First-principles data

Compound, Space group, Case, Method, Result
Ta2HfAsP2, Amm2, on the lattice of Ta2NbAsP2, PBEsol, "density of states within about 0.2 eV of the Fermi level 0.649 states/eV per atom; Drude plasma energy (mean over directions) 3.192 eV; resistivity times mean free path, ρλ (mean over directions) 16.26 10⁻¹⁶ Ω m²"
trigonal O₈SrV₂Zr, P3̄m1, -, r2SCAN, volume 15.7 Å³ per atom
SrP, P-6m2, -, PBEsol, formation energy -1.02 eV per atom
ZrAg4, I4/m, -, PBEsol, density of states within about 0.4 eV of the Fermi level 0.469 states/eV per atom